1. orthorhombic GeNiV(010) slab (space group #62), thickness t = 7.2 Å: PBEsol workfunction 4.6 eV
2. monoclinic MoSe4V (space group #6), nanosheet, 1 ML: LDA workfunction 5.7 eV
3. orthorhombic In2MoO8Sn(100) slab (space group #65), thickness t = 10.0 Å: PBEsol workfunction 7.4 eV
4. rhombohedral Hf6NO(10-10) slab (space group #148), thickness t = 8.0 Å: PBEsol workfunction 3.3 eV
5. tetragonal Ag2ScY3(110) slab (space group #123), thickness t = 7.5 Å: mBEEF workfunction 3.2 eV
6. orthorhombic Al6Cu5Rh(010) slab (space group #65), thickness t = 12.6 Å: GAM workfunction 4.6 eV
7. RhCoAl2 (space group Fm-3m), (110) surface, 12.3 Å film: r2SCAN workfunction 4.9 eV
8. hexagonal B3Ir(11-20) slab (space group #187), thickness t = 5.8 Å: r2SCAN workfunction 5.6 eV
9. MoNbS4, aluminum substituting for molybdenum (Al_Mo) in a sheet, in-plane strain ε_xx = ε_yy = +4%, 16.7% Al: optB86b-vdW workfunction 6.2 eV
10. tetragonal TiVW(100) slab (space group #129), thickness t = 7.7 Å: LDA workfunction 3.3 eV
11. monoclinic Cu2Sb2Se5 (space group #12), nanosheet, 2-layer: r2SCAN workfunction 5.6 eV
12. CrPd4, slab model of the (001) surface, approx. thickness 8 Å, V instead of the outermost Cr: PBEsol (remark: doubtful) workfunction 5.0 eV
13. tetragonal Cr2W(001) slab (space group #139), thickness t = 4.4 Å: r2SCAN workfunction 3.7 eV
14. monoclinic AlNi4Zn(100) slab (space group #12), thickness t = 3.8 Å: GAM workfunction 4.2 eV
15. Hf5Te4 (space group I4/m), (101) surface, 10.5 Å film: r2SCAN workfunction 3.7 eV
16. ZnIn2S4 (space group R3m), sheet, 1 layer: rev-vdW-DF2 (remark: doubtful) workfunction 4.6 eV
17. trigonal Sn2TaTi3(10-10) slab (space group #164), thickness t = 16.1 Å: HSE06 workfunction 4.2 eV
18. tetragonal Ni5Sc4Sr(110) slab (space group #123), thickness t = 9.0 Å: PBEsol workfunction 3.1 eV
19. orthorhombic MgNi2Zr(010) slab (space group #38), thickness t = 10.1 Å: LDA workfunction 4.0 eV
20. hexagonal AuMn4N2Ni(11-20) slab (space group #187), thickness t = 5.6 Å: HSEsol (remark: doubtful) workfunction 4.1 eV
21. RhSb (space group Pnma), (001) surface, 6.3 Å film: r2SCAN+SOC workfunction 4.7 eV
22. AuIn, (001) film, about 13 Å thick, with Sn for the outermost In: LDA workfunction 4.7 eV
23. La2Ru2Ga2C (space group C2/m), (010) surface, 10.6 Å film: HSE06 workfunction 3.5 eV
24. orthorhombic AuGa2Pt(110) slab (space group #26), thickness t = 9.3 Å: r2SCAN+SOC workfunction 4.3 eV
25. marcasite iron disulphide(100) slab, thickness t = 11.0 Å: rSCAN (remark: doubtful) workfunction 4.8 eV
26. tetragonal Cu2Hf2Pd(100) slab (space group #127), thickness t = 6.8 Å: r2SCAN workfunction 3.8 eV
27. hexagonal Co3Ta(0001) slab (space group #194), thickness t = 6.2 Å: HSE06 workfunction 4.8 eV
28. LaYNi2Ge4 (space group Amm2), (110) surface, 4.4 Å film: r2SCAN+rVV10 workfunction 3.8 eV
29. monoclinic ordered Ge0.75Si0.25C(010) slab (space group #8), thickness t = 6.5 Å: mBEEF workfunction 5.0 eV
30. CMoTi, slab model of the (110) surface, approx. thickness 8 Å, Hf instead of the outermost Ti: MVS workfunction 3.1 eV
31. tetragonal CuPd8(110) slab (space group #139), thickness t = 5.8 Å: HISS workfunction 5.1 eV
32. Si2Te, neutral silicon-site vacancy (V_Si) (next to 4 Si) in a sheet, simulation box of 24 atoms: PBEsol (remark: doubtful) workfunction 4.4 eV